Sn3Si3N8 in R-3m | r2SCAN | electron effective mass: 0.22 m_e
LuZrF6 in Fm-3m | SevenNet-0 (machine-learned potential) | volume: 19 Å³/atom